Calculated properties

Formula	System	Functional	Remark	Initial-state contribution to the defect-induced Al 2p binding-energy shift of an atom 1.8 Å from the defect's center [eV]	Initial-state contribution to the defect-induced Al 2p binding-energy shift of an atom 1.9 Å from the defect's center [eV]	Initial-state contribution to the defect-induced Al 2p binding-energy shift of an atom 2.6 Å from the defect's center [eV]	Initial-state O 1s chemical shift caused by the defect, mean over 2 atoms at d = 2.7 Å from the defect's centre, the 3rd highest of 3 groups there [eV]	Defect-induced initial-state O 1s binding-energy shift for one atom 2.7 Å from the defect center (2nd highest value among 3 site types at that distance) [eV]	Defect-induced O 1s BE shift without final-state effects (one atom 2.7 Å from the defect center, maximum signed value of the 3 site types there) [eV]
Al2O3 film on the As-terminated In0.5Ga0.5As(001) substrate	O vacancy with added F (charge +1; 0.9 Å into the amorphous Al2O3 from the interface; nearest its centre are F at 0.0 Å, Al at 1.8 Å and Al at 1.9 Å) in a stack	PBEsol on HSE06 geometries	atoms' shifts narrowly missed their lab check; one small model of the interface; the alloy is an ordered stand-in	1.13	1.07	0.52	0.42	0.88	0.98